First-principles data

Crystal, Functional, Remark, Work of cleaving the perfect crystal on the boundary's planes [J/m²]
Σ41 (443)[1-10] symmetric tilt grain boundary in bcc Ta, DFT-r2SCAN, not checked against measurements, 5.84
symmetric [1-210] tilt GB on the (10-16) plane in hcp Re, DFT-r2SCAN, not checked against measurements, 6.70